{"formula": "α-SiO2 (quartz) (10-10) with 7.6 vicinal Si–OH per nm²", "case": "etch step (*O)3SiF + HF(g) → (*O)2SiF2 + *OH (HF breaking the Si-O back bond), 1.31 nm² surface cell", "xc": "HSE06-D3(BJ)//r²SCAN+rVV10", "remark": "not checked against measurements", "adsorption energy before reaction (negative if bound) [eV]": -0.65, "reaction energy (from the separated reactants to the product) [eV]": -0.30}
{"formula": "Ge(111) surface with each topmost Ge atom bonded to one H atom", "case": "etch step (*Ge)SiI3 + HCl(g) → *GeH + SiI3Cl(g) (HCl breaking the last Si-Ge back bond), 1.25 nm² surface cell", "xc": "RPBE//r²SCAN+rVV10", "remark": "not checked against measurements", "adsorption energy before reaction (negative if bound) [eV]": 0.06, "reaction energy (from the separated reactants to the separated products) [eV]": -0.91, "reaction energy (from the separated reactants to the adsorbed products, before desorption) [eV]": -0.70, "desorption energy of the gaseous product [eV]": -0.21}
{"formula": "F/NH-terminated β-Si3N4(0001) (6.0 F/nm², 6.0 NH/nm²)", "case": "etch step (*N)2SiF2 + Cl(g) → (*N)SiClF2 + *N• (Cl• breaking the Si-N back bond, from the Si side; once the site has reacted with 1 HF; the site also has a dative bond to *NH2), 1.50 nm² surface cell", "xc": "HSE06-D3(BJ)//r²SCAN+rVV10", "remark": "not checked against measurements; the gas has taken charge in one state, which semilocal DFT tends to put too low; without the halogen atom's spin-orbit coupling", "adsorption energy before reaction (negative if bound) [eV]": -0.11}